crystal  space group  case  method  remark  specific surface energy [J m⁻²]
In₇Te₁₀  R32  (10-10) surface  r2SCAN+rVV10  perhaps lowered by a distortion  0.36